Calculated properties

| crystal | symmetry | method | remark | result |
|---|---|---|---|---|
| Mg3ZnSi2O8 | Cm | DFT (PBEsol) | without LO-TO splitting | top optical phonon 855 cm-1 |
| Ag2Pd2Ni | P2/m | AM05+SOC | - | net moment 0.13 μB/atom |